Mo(acac)3 on Mo(110) with 24.0 preadsorbed B atoms per nm², 1.75 nm² cell, acac: acetylacetonate by RPBE//rev-vdW-DF2 (remark: the same calculation in rev-vdW-DF2 missed its lab check on clean surfaces; the search may have missed a lower arrangement of the layer; it binds differently on the clean surface) => adsorption energy penalty vs. the clean surface (positive = weaker binding) 2.48 eV
C2H5 adsorbed on Rh(111) precovered with 1.3 hfac per nm², 1.57 nm² cell, hfac: hexafluoroacetylacetonate by optB88-vdW//rev-vdW-DF2 (remark: the same calculation in rev-vdW-DF2 missed its lab check on clean surfaces; the clean surface's cell may differ in width) => adsorption energy penalty vs. the clean surface (positive = weaker binding) -0.22 eV
Ru(Me-amd)2(CO)2 adsorbed on Ru(0001) precovered with 15.7 Zn per nm², 1.59 nm² cell, Me-amd: N,N'-dimethylacetamidinate by r²SCAN+rVV10//rev-vdW-DF2 (remark: the same calculation in rev-vdW-DF2 missed its lab check on clean surfaces; the clean surface was searched harder than the layer; it binds differently on the clean surface) => adsorption energy penalty vs. the clean surface (positive = weaker binding) 4.76 eV
AlCl3/Al-terminated RuAl(100) with an F precoverage of 13.0 nm⁻², surface cell area 1.07 nm² by optB88-vdW//rev-vdW-DF2 (remark: the same calculation in rev-vdW-DF2 missed its lab check on clean surfaces; the surface itself rearranges; the layer rearranges into a higher form than its reference, and a lower one may exist; it binds differently on the clean surface) => adsorption energy penalty vs. the clean surface (positive = weaker binding) 0.95 eV
AlH3(N(CH3)3) adsorbed on Al/Sc-terminated Al3Sc(111) precovered with 3.4 N(CH3)2 per nm², 1.16 nm² cell by optB88-vdW//rev-vdW-DF2 (remark: the same calculation in rev-vdW-DF2 missed its lab check on clean surfaces; the layer rearranges into a higher form than its reference, and a lower one may exist; an adsorbed state may be short-lived; it may split as it lands) => adsorption energy penalty vs. the clean surface (positive = weaker binding) 0.93 eV
SiH$_{3}$N(CH$_{3}$)$_{2}$ on the Ni-terminated (100) surface of δ-Ni$_{2}$Si (axes b < a < c) bearing 3.8 N(CH$_{3}$)$_{2}$ species per nm², in-plane cell area 1.05 nm² by rev-vdW-DF2 (remark: this method missed its lab check on clean surfaces; the surface itself rearranges; the layer rearranges into a higher form than its reference, and a lower one may exist; an adsorbed state may be short-lived; it may split as it lands) => adsorption energy penalty vs. the clean surface (positive = weaker binding) 0.92 eV
Al(CH$_{3}$)$_{2}$Cl adsorbed on the Al-terminated Al$_{3}$Ti(110) surface precovered with 17.1 Al atoms/nm², in-plane cell area 1.4 nm² by optB88-vdW//rev-vdW-DF2 (remark: the same calculation in rev-vdW-DF2 missed its lab check on clean surfaces; an adsorbate has partly split; an adsorbed state may be short-lived) => adsorption energy penalty vs. the clean surface (positive = weaker binding) -0.01 eV
Ir(MeCp)(chd) adsorbed on Ir(211) precovered with 1.6 (MeCp) per nm², 1.82 nm² cell, chd: 1,3-cyclohexadiene by RPBE//rev-vdW-DF2 (remark: the same calculation in rev-vdW-DF2 missed its lab check on clean surfaces; an adsorbate's ring lies on the surface, and has nearly left its metal; an adsorbed state may be short-lived) => adsorption energy penalty vs. the clean surface (positive = weaker binding) 3.07 eV
Co(CH$_{2}$CHCH$_{2}$)(CO)$_{3}$ on Co/Si-terminated CoSi(100) with 5.1 preadsorbed CH$_{3}$ per nm², in-plane cell area 1.56 nm² by rev-vdW-DF2 (remark: this method missed its lab check on clean surfaces; an adsorbed state may be short-lived) => adsorption energy penalty vs. the clean surface (positive = weaker binding) 0.79 eV
adsorbed SiH$_{3}$N(CH$_{3}$)$_{2}$ on a NiSi(111) surface terminated by nickel and silicon and already carrying 1.9 acetylacetonate ligands per square nanometer, 1.54 nm² cell, acac: acetylacetonate by optB88-vdW//rev-vdW-DF2 (remark: the same calculation in rev-vdW-DF2 missed its lab check on clean surfaces; an adsorbed state may be short-lived; it may split as it lands; the clean surface's cell may differ in width; it binds differently on the clean surface) => adsorption energy penalty vs. the clean surface (positive = weaker binding) 0.61 eV
AlCl3 adsorbed on Al/Ni-terminated NiAl(110) precovered with 2.4 dmap per nm², 1.64 nm² cell, dmap: 1-dimethylamino-2-propoxide by RPBE//rev-vdW-DF2 (remark: the same calculation in rev-vdW-DF2 missed its lab check on clean surfaces; the layer has a lower arrangement that the search missed; the clean surface's cell may differ in width) => adsorption energy penalty vs. the clean surface (positive = weaker binding) -0.40 eV
AlI$_{3}$ adsorbate on the CoAl(110) slab with mixed Al–Co termination and a pre-existing Al adlayer of 14.3 atoms/nm², in-plane cell area 0.91 nm² by r²SCAN+rVV10//rev-vdW-DF2 (remark: the same calculation in rev-vdW-DF2 missed its lab check on clean surfaces; an adsorbate has partly split; it may split as it lands; a ligand has nearly left the adsorbed molecule; the slab's lower magnetic state isn't used) => adsorption energy penalty vs. the clean surface (positive = weaker binding) 1.16 eV